When MgGa2SiO6 (P-6m2) (at 3 GPa) is calculated with GW (G0W0 from PBEsol), the calculated bandgap energy is 2.17 eV. We ran WC on Sc5InN6 (P2/m) and found that its mean atomic volume is 11.4 Å3/atom. When monoclinic In2B3Al3N8 (Pm) is calculated with GGA-PBEsol, the direction-averaged hole mass mh (harmonic mean) is 0.734 m0. We ran MS2 on tetragonal Li2PbPBi (P4mm) and found that its mean atomic volume is 24.0 Å3/atom. We ran rVV10 on trigonal Tl8WSSe6 (P3m1) and found that its heat of formation is 0.11 eV atom⁻¹. In the lab, unstrained Bi2Te3 (R-3m) shows a smallest direct gap of 0.18 eV. We ran r2SCAN+rVV10 on rhombohedral dibismuth tritelluride (R-3m) (-2.25% (0001) biaxial strain) and found that its calculated smallest direct gap is 0.590 eV. We ran r²SCAN on monoclinic WC2SiO8 (Pm) (remark: doubtful: a missing or small moment may come from starting with too little spin, or none) and found that its density of electronic states g(E) within roughly 0.4 eV on either side of the Fermi level is 0.170 states/eV per atom. When beta-tridymite silicon(IV) oxide (+2.4% (0001) biaxial strain) is calculated with GGA-PBEsol, the E_strain is 16.59 meV/atom and the average in-plane stress (tensile positive) is 6.562 GPa. When a sheet of TaMoSe4 (+3% uniaxial strain in its plane, at right angles to a shortest lattice vector, other dimensions held) is calculated with PET-MAD-S 1.6 (machine-learned potential), the lowest zone-centre optic mode frequency (negative when imaginary) is 91.38 1/cm. We ran SCAN on BiS2 (C2/m) and found that its direction-averaged hole mass mh (harmonic mean) is 0.312 m0. We ran GFN1-xTB (tight binding) on cubic ordered Si0.125Ge0.875 (P-43m) and found that its mean atomic volume is 24.0 Å3/atom. When tetragonal ordered Rb0.5Cs0.5MgF3 (P4/mmm) is calculated with GGA-PBEsol, the mean atomic volume is 13.9 Å3/atom. We ran GGA-PBEsol on orthorhombic TlSbSn2O6 (Amm2) and found that its heat of formation is -1.40 eV atom⁻¹. We ran GGA-PBE on rhombohedral BaAl2ZrO6 (R32) and found that its CBM effective mass is 0.87 m0. When orthorhombic Pb4Zr2Sb2O13 (Imm2) (uniaxial strain ∥ [100]: -3.6%) is calculated with rSCAN (remark: doubtful), the direction-averaged hole mass mh (harmonic mean) is 1.090 m0. When NaAu2 (Fd-3m) (-1% biaxial strain in the (001) plane) is calculated with GGA-PBE, the lowest zone-centre optic mode frequency (negative when imaginary) is 54.49 1/cm.